First-principles data

We ran r2SCAN on H at the fcc Ir Σ5 (310)[001] symmetric tilt GB (site of lowest segregation energy, one solute atom per 0.94 nm²) and found that its d_min(H-Ir) at the H solute is 1.73 angstrom, its Bader charge on the H solute atom is -0.06 e and its Voronoi cell volume of the H solute is 10.6 Å3.